Within hybrid DFT (HSE06), Br(N) in AlN (defect charge of +2) is found to have an on-site IFC of Br (softest axis) of 12.2 eV/Å², an on-site force constant of Br along the intermediate principal axis of 13.9 eV/Å² and a maximum principal value of the onsite force-constant tensor Φii of the bromine atom of 13.9 eV/Å².
Br on C's site in 3C-SiC [F-43m] (charge +3) was studied in hybrid DFT (HSE06) (remark: from a small supercell, whose images affect the defect strongly), where its diagonal element of the isotropic on-site force-constant matrix of Br equals 15.2 eV/Å².